DFT results

With RPBE//rev-vdW-DF2, we obtain for atomic F adsorbed on Mo/Si-terminated tetragonal MoSi2(110) (remark: the same calculation in rev-vdW-DF2 missed its lab check on binding energies) an adsorption Gibbs free energy ΔG_ads(T, p) at T = 200 °C and p = 10 Pa, harmonic approximation of -3.48 eV, an adsorption Gibbs free energy ΔG_ads(T, p) at T = 300 °C and p = 10 Pa, harmonic approximation of -3.28 eV and an adsorption Gibbs free energy ΔG_ads(T, p) at T = 400 °C and p = 10 Pa, harmonic approximation of -3.07 eV.
With RPBE//rev-vdW-DF2, we obtain for HCOOH_ads on rhodium (211) (remark: the same calculation in rev-vdW-DF2 missed its lab check on binding energies) an adsorption Gibbs free energy ΔG_ads(T, p) at T = 200 °C and p = 10 Pa, harmonic approximation of 0.80 eV, an adsorption Gibbs free energy ΔG_ads(T, p) at T = 300 °C and p = 10 Pa, harmonic approximation of 1.04 eV and an adsorption Gibbs free energy ΔG_ads(T, p) at T = 400 °C and p = 10 Pa, harmonic approximation of 1.28 eV.
Calculations on Mo((CH3)3CN)2(N(CH3)2)2 adsorbed on Mo(321) with rev-vdW-DF2 (remark: this method missed its lab check on binding energies; some starts fell apart, so it may be short-lived) yield an adsorption Gibbs free energy ΔG_ads(T, p) at T = 200 °C and p = 10 Pa, harmonic approximation of -2.81 eV, an adsorption Gibbs free energy ΔG_ads(T, p) at T = 300 °C and p = 10 Pa, harmonic approximation of -2.42 eV and an adsorption Gibbs free energy ΔG_ads(T, p) at T = 400 °C and p = 10 Pa, harmonic approximation of -2.04 eV.
With optB88-vdW//rev-vdW-DF2, we obtain for adsorbed Al(CH₃)ClI on Al-terminated Al₃Ti(110) (remark: the same calculation in rev-vdW-DF2 missed its lab check on binding energies; some starts fell apart, so it may be short-lived) an adsorption Gibbs free energy ΔG_ads(T, p) at T = 200 °C and p = 10 Pa, harmonic approximation of -0.52 eV, an adsorption Gibbs free energy ΔG_ads(T, p) at T = 300 °C and p = 10 Pa, harmonic approximation of -0.25 eV and an adsorption Gibbs free energy ΔG_ads(T, p) at T = 400 °C and p = 10 Pa, harmonic approximation of 0.02 eV.
Calculations on Al(CH₃)₃* on Al/Ni-terminated NiAl(110) with rev-vdW-DF2 (remark: this method missed its lab check on binding energies) yield an adsorption Gibbs free energy ΔG_ads(T, p) at T = 200 °C and p = 10 Pa, harmonic approximation of 0.44 eV, an adsorption Gibbs free energy ΔG_ads(T, p) at T = 300 °C and p = 10 Pa, harmonic approximation of 0.71 eV and an adsorption Gibbs free energy ΔG_ads(T, p) at T = 400 °C and p = 10 Pa, harmonic approximation of 0.98 eV.
Calculations on cyclo-CH(CH₂CH₃)CH₂CH₂CH₂CH₂CH₂_ads at the Ru(101̄1) surface with optB88-vdW//rev-vdW-DF2 (remark: the same calculation in rev-vdW-DF2 missed its lab check on binding energies) yield an adsorption Gibbs free energy ΔG_ads(T, p) at T = 200 °C and p = 10 Pa, harmonic approximation of 0.08 eV, an adsorption Gibbs free energy ΔG_ads(T, p) at T = 300 °C and p = 10 Pa, harmonic approximation of 0.34 eV and an adsorption Gibbs free energy ΔG_ads(T, p) at T = 400 °C and p = 10 Pa, harmonic approximation of 0.59 eV.
With r2SCAN+rVV10//rev-vdW-DF2, we obtain for cyclo-C(CH₂CH₃)CH₂CH₂CH₂CH_ads at the Ir(111) surface (remark: the same calculation in rev-vdW-DF2 missed its lab check on binding energies) an adsorption Gibbs free energy ΔG_ads(T, p) at T = 200 °C and p = 10 Pa, harmonic approximation of -0.45 eV, an adsorption Gibbs free energy ΔG_ads(T, p) at T = 300 °C and p = 10 Pa, harmonic approximation of -0.15 eV and an adsorption Gibbs free energy ΔG_ads(T, p) at T = 400 °C and p = 10 Pa, harmonic approximation of 0.15 eV.
With optB88-vdW//rev-vdW-DF2, we obtain for Ni(Me-amd)2 adsorbed on Ni(111) (Me-amd: N,N'-dimethylacetamidinate) (remark: the same calculation in rev-vdW-DF2 missed its lab check on binding energies) an adsorption Gibbs free energy ΔG_ads(T, p) at T = 200 °C and p = 10 Pa, harmonic approximation of -1.40 eV, an adsorption Gibbs free energy ΔG_ads(T, p) at T = 300 °C and p = 10 Pa, harmonic approximation of -0.99 eV and an adsorption Gibbs free energy ΔG_ads(T, p) at T = 400 °C and p = 10 Pa, harmonic approximation of -0.58 eV.
Calculations on Al(N(CH3)2)2(CH3) adsorbed on Al-terminated Al3Ta(110) with rev-vdW-DF2 (remark: this method missed its lab check on binding energies) yield an adsorption Gibbs free energy ΔG_ads(T, p) at T = 200 °C and p = 10 Pa, harmonic approximation of -1.22 eV, an adsorption Gibbs free energy ΔG_ads(T, p) at T = 300 °C and p = 10 Pa, harmonic approximation of -0.88 eV and an adsorption Gibbs free energy ΔG_ads(T, p) at T = 400 °C and p = 10 Pa, harmonic approximation of -0.55 eV.
With rev-vdW-DF2, we obtain for adsorbed N(CH₃)₃ on Al-terminated θ-CuAl₂(001) (remark: this method missed its lab check on binding energies) an adsorption Gibbs free energy ΔG_ads(T, p) at T = 200 °C and p = 10 Pa, harmonic approximation of 0.31 eV, an adsorption Gibbs free energy ΔG_ads(T, p) at T = 300 °C and p = 10 Pa, harmonic approximation of 0.56 eV and an adsorption Gibbs free energy ΔG_ads(T, p) at T = 400 °C and p = 10 Pa, harmonic approximation of 0.80 eV.
With rev-vdW-DF2, we obtain for Si-terminated IrSi(011) slab (axes b < a < c) carrying adsorbed CH₂NH (remark: this method missed its lab check on binding energies) an adsorption Gibbs free energy ΔG_ads(T, p) at T = 200 °C and p = 10 Pa, harmonic approximation of -0.31 eV, an adsorption Gibbs free energy ΔG_ads(T, p) at T = 300 °C and p = 10 Pa, harmonic approximation of -0.03 eV and an adsorption Gibbs free energy ΔG_ads(T, p) at T = 400 °C and p = 10 Pa, harmonic approximation of 0.24 eV.
Calculations on adsorbed CH₃NCCH₂ on Al-terminated RuAl(100) with rev-vdW-DF2 (remark: this method missed its lab check on binding energies) yield an adsorption Gibbs free energy ΔG_ads(T, p) at T = 200 °C and p = 10 Pa, harmonic approximation of -1.04 eV, an adsorption Gibbs free energy ΔG_ads(T, p) at T = 300 °C and p = 10 Pa, harmonic approximation of -0.74 eV and an adsorption Gibbs free energy ΔG_ads(T, p) at T = 400 °C and p = 10 Pa, harmonic approximation of -0.45 eV.
Calculations on HBr_ad on N-term. ε-TaN(101̄1) with r2SCAN+rVV10//rev-vdW-DF2 (remark: the same calculation in rev-vdW-DF2 missed its lab check on binding energies) yield an adsorption Gibbs free energy ΔG_ads(T, p) at T = 200 °C and p = 10 Pa, harmonic approximation of 0.12 eV, an adsorption Gibbs free energy ΔG_ads(T, p) at T = 300 °C and p = 10 Pa, harmonic approximation of 0.34 eV and an adsorption Gibbs free energy ΔG_ads(T, p) at T = 400 °C and p = 10 Pa, harmonic approximation of 0.55 eV.
Calculations on O₂* on Al/Ir-terminated IrAl(110) with RPBE//rev-vdW-DF2 (remark: the same calculation in rev-vdW-DF2 missed its lab check on binding energies; some starts fell apart, so it may be short-lived) yield an adsorption Gibbs free energy ΔG_ads(T, p) at T = 200 °C and p = 10 Pa, harmonic approximation of 0.69 eV, an adsorption Gibbs free energy ΔG_ads(T, p) at T = 300 °C and p = 10 Pa, harmonic approximation of 0.94 eV and an adsorption Gibbs free energy ΔG_ads(T, p) at T = 400 °C and p = 10 Pa, harmonic approximation of 1.18 eV.
Calculations on adsorbed Si₂H₆ on Si-terminated TaSi₂(101̄2) with r2SCAN+rVV10//rev-vdW-DF2 (remark: the same calculation in rev-vdW-DF2 missed its lab check on binding energies; an adsorbate has partly split) yield an adsorption Gibbs free energy ΔG_ads(T, p) at T = 200 °C and p = 10 Pa, harmonic approximation of -0.29 eV, an adsorption Gibbs free energy ΔG_ads(T, p) at T = 300 °C and p = 10 Pa, harmonic approximation of -0.02 eV and an adsorption Gibbs free energy ΔG_ads(T, p) at T = 400 °C and p = 10 Pa, harmonic approximation of 0.25 eV.
With r2SCAN+rVV10//rev-vdW-DF2, we obtain for MoI3 adsorbed on Mo/N-terminated β-Mo2N(001) (remark: the same calculation in rev-vdW-DF2 missed its lab check on binding energies; some starts fell apart, so it may be short-lived) an adsorption Gibbs free energy ΔG_ads(T, p) at T = 200 °C and p = 10 Pa, harmonic approximation of -4.32 eV, an adsorption Gibbs free energy ΔG_ads(T, p) at T = 300 °C and p = 10 Pa, harmonic approximation of -4.03 eV and an adsorption Gibbs free energy ΔG_ads(T, p) at T = 400 °C and p = 10 Pa, harmonic approximation of -3.75 eV.
Calculations on SiHI3 adsorbed on Si-terminated ZrSi2(021) (axes c < a < b) with optB88-vdW//rev-vdW-DF2 (remark: the same calculation in rev-vdW-DF2 missed its lab check on binding energies; some starts fell apart, so it may be short-lived) yield an adsorption Gibbs free energy ΔG_ads(T, p) at T = 200 °C and p = 10 Pa, harmonic approximation of 0.48 eV, an adsorption Gibbs free energy ΔG_ads(T, p) at T = 300 °C and p = 10 Pa, harmonic approximation of 0.74 eV and an adsorption Gibbs free energy ΔG_ads(T, p) at T = 400 °C and p = 10 Pa, harmonic approximation of 1.00 eV.
Calculations on adsorbed HN(CH₃)₂ on Si-terminated Mo₅Si₃(110) with r2SCAN+rVV10//rev-vdW-DF2 (remark: the same calculation in rev-vdW-DF2 missed its lab check on binding energies) yield an adsorption Gibbs free energy ΔG_ads(T, p) at T = 200 °C and p = 10 Pa, harmonic approximation of 0.15 eV, an adsorption Gibbs free energy ΔG_ads(T, p) at T = 300 °C and p = 10 Pa, harmonic approximation of 0.41 eV and an adsorption Gibbs free energy ΔG_ads(T, p) at T = 400 °C and p = 10 Pa, harmonic approximation of 0.67 eV.
With r2SCAN+rVV10//rev-vdW-DF2, we obtain for CH3CCH adsorbed on Al-terminated γ-TiAl(110) (remark: the same calculation in rev-vdW-DF2 missed its lab check on binding energies; the slab's lower magnetic state isn't used) an adsorption Gibbs free energy ΔG_ads(T, p) at T = 200 °C and p = 10 Pa, harmonic approximation of -1.34 eV, an adsorption Gibbs free energy ΔG_ads(T, p) at T = 300 °C and p = 10 Pa, harmonic approximation of -1.07 eV and an adsorption Gibbs free energy ΔG_ads(T, p) at T = 400 °C and p = 10 Pa, harmonic approximation of -0.80 eV.
Calculations on a CH₃NCH₂ surface species on C54-TiSi₂(131) with Si and Ti in the outermost layer (axis lengths a < b < c) with r2SCAN+rVV10//rev-vdW-DF2 (remark: the same calculation in rev-vdW-DF2 missed its lab check on binding energies) yield an adsorption Gibbs free energy ΔG_ads(T, p) at T = 200 °C and p = 10 Pa, harmonic approximation of -0.98 eV, an adsorption Gibbs free energy ΔG_ads(T, p) at T = 300 °C and p = 10 Pa, harmonic approximation of -0.69 eV and an adsorption Gibbs free energy ΔG_ads(T, p) at T = 400 °C and p = 10 Pa, harmonic approximation of -0.41 eV.
Calculations on CH₃NCCH₂ adsorbed on CsCl-type RuSi(110) with Ru/Si termination with optB88-vdW//rev-vdW-DF2 (remark: the same calculation in rev-vdW-DF2 missed its lab check on binding energies) yield an adsorption Gibbs free energy ΔG_ads(T, p) at T = 200 °C and p = 10 Pa, harmonic approximation of -0.29 eV, an adsorption Gibbs free energy ΔG_ads(T, p) at T = 300 °C and p = 10 Pa, harmonic approximation of 0.01 eV and an adsorption Gibbs free energy ΔG_ads(T, p) at T = 400 °C and p = 10 Pa, harmonic approximation of 0.31 eV.
With rev-vdW-DF2, we obtain for adsorbed SiCl₃N(CH₃)₂ on Si-terminated NbSi₂(101̄2) (remark: this method missed its lab check on binding energies) an adsorption Gibbs free energy ΔG_ads(T, p) at T = 200 °C and p = 10 Pa, harmonic approximation of 0.66 eV, an adsorption Gibbs free energy ΔG_ads(T, p) at T = 300 °C and p = 10 Pa, harmonic approximation of 0.93 eV and an adsorption Gibbs free energy ΔG_ads(T, p) at T = 400 °C and p = 10 Pa, harmonic approximation of 1.20 eV.
Calculations on cyclo[CH(CH₂CH₃)CH₂CH₂CH₂CH₂]* on Co/Si-terminated CoSi₂(110) with rev-vdW-DF2 (remark: this method missed its lab check on binding energies) yield an adsorption Gibbs free energy ΔG_ads(T, p) at T = 200 °C and p = 10 Pa, harmonic approximation of 0.59 eV, an adsorption Gibbs free energy ΔG_ads(T, p) at T = 300 °C and p = 10 Pa, harmonic approximation of 0.85 eV and an adsorption Gibbs free energy ΔG_ads(T, p) at T = 400 °C and p = 10 Pa, harmonic approximation of 1.12 eV.
Calculations on Al(N(CH3)2)F2 adsorbed on Al/Co-terminated CoAl(110) with r2SCAN+rVV10//rev-vdW-DF2 (remark: the same calculation in rev-vdW-DF2 missed its lab check on binding energies; the slab's lower magnetic state isn't used) yield an adsorption Gibbs free energy ΔG_ads(T, p) at T = 200 °C and p = 10 Pa, harmonic approximation of -1.00 eV, an adsorption Gibbs free energy ΔG_ads(T, p) at T = 300 °C and p = 10 Pa, harmonic approximation of -0.71 eV and an adsorption Gibbs free energy ΔG_ads(T, p) at T = 400 °C and p = 10 Pa, harmonic approximation of -0.43 eV.
Calculations on HCHO_ads on tungsten (110) with rev-vdW-DF2 (remark: this method missed its lab check on binding energies) yield an adsorption Gibbs free energy ΔG_ads(T, p) at T = 200 °C and p = 10 Pa, harmonic approximation of -1.20 eV, an adsorption Gibbs free energy ΔG_ads(T, p) at T = 300 °C and p = 10 Pa, harmonic approximation of -0.94 eV and an adsorption Gibbs free energy ΔG_ads(T, p) at T = 400 °C and p = 10 Pa, harmonic approximation of -0.68 eV.
With r2SCAN+rVV10//rev-vdW-DF2, we obtain for ScCp2Cl adsorbed on Al/Sc-terminated Al3Sc(111) (remark: the same calculation in rev-vdW-DF2 missed its lab check on binding energies) an adsorption Gibbs free energy ΔG_ads(T, p) at T = 200 °C and p = 10 Pa, harmonic approximation of -0.04 eV, an adsorption Gibbs free energy ΔG_ads(T, p) at T = 300 °C and p = 10 Pa, harmonic approximation of 0.23 eV and an adsorption Gibbs free energy ΔG_ads(T, p) at T = 400 °C and p = 10 Pa, harmonic approximation of 0.50 eV.
Calculations on CO adsorbed on Al/Rh-terminated RhAl(110) with optB88-vdW//rev-vdW-DF2 (remark: the same calculation in rev-vdW-DF2 missed its lab check on binding energies) yield an adsorption Gibbs free energy ΔG_ads(T, p) at T = 200 °C and p = 10 Pa, harmonic approximation of -0.66 eV, an adsorption Gibbs free energy ΔG_ads(T, p) at T = 300 °C and p = 10 Pa, harmonic approximation of -0.44 eV and an adsorption Gibbs free energy ΔG_ads(T, p) at T = 400 °C and p = 10 Pa, harmonic approximation of -0.21 eV.
With RPBE//rev-vdW-DF2, we obtain for CH2CCH2 adsorbed on Si-terminated NiSi2(111) (remark: the same calculation in rev-vdW-DF2 missed its lab check on binding energies) an adsorption Gibbs free energy ΔG_ads(T, p) at T = 200 °C and p = 10 Pa, harmonic approximation of 0.23 eV, an adsorption Gibbs free energy ΔG_ads(T, p) at T = 300 °C and p = 10 Pa, harmonic approximation of 0.51 eV and an adsorption Gibbs free energy ΔG_ads(T, p) at T = 400 °C and p = 10 Pa, harmonic approximation of 0.79 eV.
Calculations on SiBr₂I₂ adsorbed on Si-terminated t-WSi₂(112) with optB88-vdW//rev-vdW-DF2 (remark: the same calculation in rev-vdW-DF2 missed its lab check on binding energies; an adsorbate has partly split; a pose with a barely broken bond is lower; some starts fell apart, so it may be short-lived) yield an adsorption Gibbs free energy ΔG_ads(T, p) at T = 200 °C and p = 10 Pa, harmonic approximation of -0.07 eV, an adsorption Gibbs free energy ΔG_ads(T, p) at T = 300 °C and p = 10 Pa, harmonic approximation of 0.19 eV and an adsorption Gibbs free energy ΔG_ads(T, p) at T = 400 °C and p = 10 Pa, harmonic approximation of 0.44 eV.